Calculations on the reaction C4H9S* → C4H9* + S* at a full inhibitor layer of butanethiol (bound by BuSH → C4H9S* + ½ H2; 6.1 per nm²) on bare Cu(111) surface (1.48 nm² supercell) with transition-state theory on r²SCAN+rVV10 (remark: this method missed its lab check on layers' densities and losses) yield a forward log10 A (A in s⁻¹, 250 °C) of 13.0 and a log10 of the forward rate constant in s⁻¹ at 250 °C of -1.6.